First-principles data

NaH3O2 [Pbca, orthorhombic], 2D sheet, number of layers: 2 | LDA | theoretical minimum direct band gap: 4.201 eV
HgSe [Pmmn], (100) surface, 8.7 Å film | HSE06 | theoretical minimum direct band gap: 1.382 eV [measured: bulk HgSe (F-43m): band gap 0.0 eV (zero-gap material)]
GaRaAs(11-20) surface [P3m1, trigonal], film thickness 13.1 Å | r2SCAN | theoretical minimum direct band gap: 0.558 eV
Cs3F2Cl [P-3m1], (10-10) surface, 3.8 Å film | HSE06 | theoretical minimum direct band gap: 5.451 eV